Computed values

Calculations on a Si vacancy near the interface of nitridated SiO2 with the polar faces of 4H-SiC (3.2 Å into the 4H-SiC from interface 1, the Si face, (0001), of 4H-SiC against nitrided SiO2) with DFT (r2SCAN) (remark: one site in one model; the same calculation in HSE06 missed its lab check) yield a transition level above valence band of 4H-SiC (-2/-3) of 2.41 eV.